formula	space group	case	functional	remark	result
Al(acac)I adsorbed on Al/Cu-terminated θ-CuAl2(101)	-	acac: acetylacetonate	rev-vdW-DF2	-	shortest bond from adsorbate Al to surface Cu 2.37 Å; shortest bond from adsorbate Al to surface Al 2.94 Å; shortest bond from adsorbate O to surface Al 1.93 Å; shortest bond from adsorbate C to surface Al 2.11 Å; longest C-C bond length within the adsorbate 1.52 Å; longest Al-O bond length within the adsorbate 1.85 Å
PtAl2	Fm-3m	Zn on Al's site	r2SCAN	-	Bader charge of Zn 0.42 e; magnetic moment of Zn 0 μB; relaxation volume -0.2 Å³; shortest Zn-Pt distance 2.59 Å; shortest Zn-Al distance 2.94 Å
hydroxylated α-Al2O3(0001), with 15.3 bridging OH per nm²	-	reaction O-H* + Ga2Cl6 → O-Ga2Cl5* + HCl (first ligand exchange), 1.37 nm² cell	transition-state theory on ωB97M-V//r²SCAN+rVV10	r2SCAN+rVV10 missed its lab check on barriers; a barrierless path may exist; a higher saddle may lie on the way; the products lie above the transition state	log10 of the rate constant of crossing the barrier in s⁻¹ (from the adsorbed state, 100 °C) -2.4; log10 of the rate constant of crossing the barrier in s⁻¹ (from the adsorbed state, 200 °C) 1.0; log10 of the rate constant of crossing the barrier in s⁻¹ (from the adsorbed state, 300 °C) 3.1; log10 of the rate constant of crossing the barrier in s⁻¹ (from the adsorbed state, 400 °C) 4.6
silica	-	recoiling Si atom, α-quartz phase, one run, 35.7 eV primary knock-on atom with 4 bonds to O, 180 atoms, T = 0 K, initial velocity along [-0.06 -0.94 1 0.29] at 48° to one of its bond vectors, aimed 1.2 Å off the O atom 1.1 Å ahead	r²SCAN molecular dynamics	-	kinetic energy of the struck atom (at 37.63 fs) 5.96 eV; kinetic energy of the struck atom (at 55.69 fs) 1.75 eV; kinetic energy of the struck atom (at 81.59 fs) 0.91 eV; kinetic energy of the struck atom (at 122.85 fs) 0.06 eV; kinetic energy of the struck atom (at 186.17 fs) 0.47 eV; kinetic energy of the struck atom (at 275.55 fs) 0.35 eV
diffusion of N along the Ir(111)–α-quartz SiO2(0001) coincidence boundary, SiO2 being O-terminated	-	13:4 heterointerface supercell, azimuthal angle 13.9°, misfit strain of -0.4% and -0.4% accommodated in SiO2	RPBE	the same calculation in r2SCAN missed its lab check; an idealized interface; some host atoms leave their sites in the lowest form	energy of the interstitial N above the most stable state of N there 0.00 eV
cubic hafnium carbide	Fm-3m	B trapped at a vacancy of C, B coordinated by 6 Hf	PBEsol on rescaled r²SCAN geometries	not checked against measurements	binding energy of interstitial B to the vacancy (positive if they attract, without zero-point energy) 2.74 eV; binding energy of interstitial B to the vacancy (positive if they attract, with zero-point energy from r2SCAN) 2.76 eV
ordered Hf0.5Zr0.5O2	Pc	complex formed by tantalum replacing hafnium and lanthanum replacing hafnium (Ta_Hf–La_Hf), polar orthorhombic phase, Hf and Zr in alternate (001) planes, charge -1, spin 1/2, about C1 symmetry, nucleus: O with 1 Ta at 2.09 Å, 2 Zr at 2.13 to 2.26 Å and 1 Hf at 2.27 Å, 2.09 Å from the atom with the most spin	DD-PBE0 on HSE06 geometries	-	isotropic ¹⁷O hyperfine coupling a 2.14 MHz; axial ¹⁷O hyperfine coupling b (A∥ = a + 2b) -2.44 MHz; quadrupole coupling eQVzz/h of ¹⁷O -1.65 MHz; net spin on the atom (in its Voronoi cell) 0.025 electrons
4H-silicon carbide	-	complex formed by a carbon-site vacancy and vanadium replacing silicon, 4H polytype, charge -2, spin 1/2, on the hexagonal site of C and the quasi-cubic site of Si, about Cs symmetry, nucleus: C with 3 Si at 1.84 to 1.86 Å and 1 V at 2.26 Å, 2.26 Å from the atom with the most spin	HSE06	-	principal ¹³C hyperfine value (smallest in size) -17.1 MHz; principal ¹³C hyperfine value (middle in size) -18.9 MHz; principal ¹³C hyperfine value (largest in size) -19.7 MHz; core-polarization part of the isotropic ¹³C hyperfine coupling 1.34 MHz
β-Si3N4(0001) with Si–H and NH densities of 6.0 and 6.0 nm⁻²	-	recoil ejection of N from the surface, T = 0 K, cell area A = 1.50 nm², outward recoil ⊥ surface, N bound to 3 substrate Si atoms, height −1.01 Å relative to the topmost atom	r²SCAN+rVV10 on r²SCAN geometries	not checked against measurements	frozen-atom removal energy (to take neutral N far away with every atom frozen) 11.22 eV
Zr(CH3O)(MeCp)(CH3) adsorbed on Si-terminated ZrSi2(021) (axes c < a < b)	-	-	rev-vdW-DF2	-	longest C-C bond length within the adsorbate 1.50 Å; Zr-O bond length within the adsorbate 2.15 Å; C-O bond length within the adsorbate 1.42 Å
a parallel bilayer of MoSi2N4 sliding from AbBcBbA BcCaCcB to AbBcBbA CaAbAaC stacking	-	at -4% biaxial strain, sites lettered from the bottom, anions in capitals	HSE06-D3(BJ) on r²SCAN+rVV10 geometries	not checked against measurements	change in the electrostatic potential step (vacuum above minus below) -157.0 mV; switchable 2D polarization (half the magnitude of the change in the vertical dipole per area) 0.695 pC/m
H_i near the a-HfO2/a-Al2O3 interface	-	d = 5.8 Å from interface 1 into a-HfO2, bonding: 1 O (q = +1), 3 Hf (q = -1)	HSE06	one site in one model; the H stays a proton, with its electrons on the stack's own atoms; this method missed its lab check	isotropic Hf-177 hyperfine coupling of the atom with the most spin (charge state 0) 198.2 MHz
V_O near the interfaces of a HfO2/SiO2 bilayer on Si(110)	-	Si(110)/a-SiO2 interface 1, upper Si face, 1.2 Å inside the SiO2, site with 2 nearest-neighbor Si	HSE06	one site in one model; one charge is only metastable; the defect moves or rebonds away from this site; this method missed its lab check	transition level above valence band of Si (0/-1) 1.60 eV; transition level below conduction band of Si (0/-1) -0.48 eV; transition level above valence band of amorphous SiO2 (0/-1) 5.18 eV; transition level below conduction band of amorphous SiO2 (0/-1) 2.29 eV; transition level above valence band of amorphous HfO2 (0/-1) 4.46 eV; transition level below conduction band of amorphous HfO2 (0/-1) 1.10 eV
diamond cubic silicon	Fd-3m	complex formed by a substitutional germanium impurity and a substitutional gold impurity (Ge_Si–Au_Si), charge +1, spin 1, about Cs symmetry, nucleus: Si with 4 Si at 2.34 to 2.36 Å, 3.88 Å from the atom with the most spin, mean of 2 alike	HSE06	the ground state is unsure; the isotropic part lacks core polarization	principal ²⁹Si hyperfine value (smallest in size) -2.35 MHz; principal ²⁹Si hyperfine value (middle in size) -2.64 MHz; principal ²⁹Si hyperfine value (largest in size) -8.94 MHz
clean GaP(110) surface	-	reaction Ga(C2H5)3(g) → Ga(C2H5)2* + C2H5* (dissociative adsorption; Ga(C2H5)2 goes to the P atom and C2H5 to the Ga atom) at two bonded surface atoms (bare Ga and bare P), cell area 1.25 nm²	HSE06-D3(BJ)//r²SCAN+rVV10	its k-points omit Γ, so the gap may be too wide	computed gap of the thin slab with its surface states (before the step) 2.34 eV; highest occupied level of the slab (before the step, relative to vacuum) -6.03 eV; lowest unoccupied level of the slab (before the step, relative to vacuum) -3.69 eV; computed gap of the thin slab with its surface states (with the products adsorbed) 2.37 eV
gas-phase dissociative electron attachment e⁻ + Mg(NEtMe)2 → Mg(NEtMe)⁻ + NEtMe	-	-	PBE0-D3(BJ)//ωB97X-D3(BJ)	not checked against measurements	thermochemical threshold energy at 0 K 1.71 eV
monoclinic IGZO	P2/m	complex formed by lithium replacing zinc and a gallium-on-zinc antisite defect (Li_Zn–Ga_Zn), S = 1/2 center in charge state +1, symmetry close to C1, host with ordered rows of Ga and Zn	HSE06	-	net spin on all the Ga atoms -0.02 electrons; net spin on all the In atoms 0.00 electrons; net spin on all the Li atoms 0.00 electrons; net spin on all the O atoms 1.02 electrons; net spin on all the Zn atoms 0.00 electrons
an N vacancy with added H near the interface of SiO2 on the polar faces of GaN	-	5.9 Å into the GaN from interface 2, the N face, (000-1), of GaN against SiO2	HSE06	one site in one model; the passivant doesn't stay bonded at the defect; not checked against measurements	binding energy (positive if bound) relative to interstitial H 4.8 Å into the GaN (Fermi level at mid-gap of GaN) 0.76 eV
HfO2	Pca21	W on Hf's site, charge +1, spin 1/2, about C1 symmetry, nucleus: Hf with 7 O at 2.02 to 2.24 Å, 3.39 Å from the atom with the most spin	PBEsol on HSE06 geometries	the electron may be partly the host's own	net spin on the atom (in its Voronoi cell) 0.009 electrons
surface dissociation step AlCl3* + * → AlCl2* + Cl* on Al/Ru-terminated RuAl(110)	-	-	RPBE//rev-vdW-DF2	this method puts whole depositions too far uphill	reaction energy (each species adsorbed separately) 0.02 eV
TiO2(101) (anatase, clean surface)	-	ordered monolayer of the sulfonic acid C10H5F17O3S (R-SO3H → RSO3* + H*, R = 1H,1H,2H,2H-perfluorodecyl, H* on a surface anion), surface density 3.45 molecules per nm², 2 in each cell	rev-vdW-DF2	this kind of calculation missed its lab check; such tilts were far too large	mean tilt of the tails from the surface normal 28 degrees
amorphous Ga2O3	-	O atom (bonded to 3 Ga; 3.16 Å from the defect) at an O vacancy (charge +2; the missing O was bonded to 3 Ga; nearest metals Ga at 1.6 Å, Ga at 2.0 Å, Ga at 2.1 Å, Ga at 3.6 Å and Ga at 3.6 Å)	r2SCAN	not checked against measurements; a learned potential made the glass; includes a lasting rearrangement of the glass; without the cell's charged background, about 0.2 eV higher per unit of positive charge; with the core hole its sign may differ	initial-state O 1s binding-energy shift (relative to its element's mean in the defect-free film) -0.03 eV; initial-state O 1s binding-energy shift (relative to the same atom without the defect) -0.13 eV
interstitial C near the interface of Si4O5N2 on Si(001)	-	0.7 Å into the Si from interface 2, bonded to 1 H + 3 Si at charge +2, bonded to 3 Si at charge -2	HSE06	one site in one model; the defect moves or rebonds away from this site; this method missed its lab check	isotropic Si-29 hyperfine coupling of the atom with the most spin (charge state +1) -450.9 MHz
a shorted capacitor of wurtzite Al0.67Sc0.33N (0001) on Pt(111) and under Pd(111)	-	8 cation planes thick, ordered alloy with zigzag chains of the rarer cation, fcc Pt and fcc Pd strained to fit the film, abrupt single-domain model, polarized away from the top interface	r²SCAN+rVV10	not checked against measurements	out-of-plane polarization in the film's middle as a share of the bulk's 100 %